Simulation summary

We ran r2SCAN+rVV10 on RbPuTe4 [P4/nbm] and found that its Pu spin moment magnitude (with SOC) is 4.81 Bohr magnetons.
We ran r2SCAN on Ca3CuIrO6 [C2/c] and found that its Cu spin moment magnitude (with SOC) is 0.60 Bohr magnetons.
When MnRhPt3 [Cmcm] is calculated with r2SCAN, the Mn spin moment magnitude (with SOC) is 3.96 Bohr magnetons and the Rh spin moment magnitude (with SOC) is 0.55 Bohr magnetons.
We ran r2SCAN on Na2CrHf2S6 [C2/m] and found that its Cr spin moment magnitude (with SOC) is 3.35 Bohr magnetons.